Calculated properties

Calculations on V2MoRu (space group P4/mmm) with vdW-DF2 (remark: without LO-TO splitting) yield a top zone-centre optical mode of 268 cm-1.
With r2SCAN+rVV10, we obtain for CaSnSeO6 (space group P312) a calculated band-gap energy of 3.00 eV.